Simulation summary

crystal  symmetry  system  functional  electron affinity [eV]
aluminium trichloride (AlCl3)  C2/m  2D sheet, thickness 1 layer  PBE0@PBE  1.4